## monoclinic Ga2In2TeS5 [Cm]
r2SCAN+D3(BJ) results
theoretical density: 4.534 g/cm³
average distance from each atom to its closest neighbor: 2.361 Å
a-axis lattice constant: 19.91 Å
unit-cell edge length b: 3.885 Å
length of lattice vector c: 6.223 Å
angle β between the conventional lattice vectors a and c: 90.75 deg